Computed values

When monoclinic Rb2MoO4 (+0.75% axial strain in the [100] direction) is calculated with PBE, the mh* (harmonic average over directions) is 4.220 m0 and the longitudinal stress in uniaxial tension (+) or compression (−) is 0.218 GPa.
We ran PBEsol on NaTaS3 in R3c and found that its mh* (harmonic average over directions) is 0.799 m0.
When Pb2ZrTiO6 in Amm2 is calculated with PBEsol, the mh* (harmonic average over directions) is 0.519 m0.
When HfGeO4 in Cmmm is calculated with LDA, the mh* (harmonic average over directions) is 1.671 m0.
When KLaSn2O6 in I-42m is calculated with PBE (remark: doubtful), the mh* (harmonic average over directions) is 1.389 m0.
When SiGe5N8 in Pm ((010) biaxial strain, ε = +1.5%) is calculated with PBEsol (remark: doubtful), the mh* (harmonic average over directions) is 3.085 m0.
We ran PBEsol on WMoO6 in P4cc (+0.5% biaxial strain in the (001) plane) (remark: doubtful) and found that its mh* (harmonic average over directions) is 1.807 m0.
We ran PBEsol on BaSnN2C2S2Cl2 in Pm ((001) biaxial strain, ε∥ = +1.6%, ε⊥ = 0) (remark: doubtful) and found that its mh* (harmonic average over directions) is 1.101 m0.